| compound | symmetry | case | theory | WF [eV] |
|---|---|---|---|---|
| monoclinic Pt₄La₃Ge₂ | C2/m | (010) surface, 8.6 Å thick | vdW-DF2 | 4.1 |
| orthorhombic Pd₂Ta | Immm | (100) surface, 7.1 Å thick | DFT-PBEsol | 4.5 |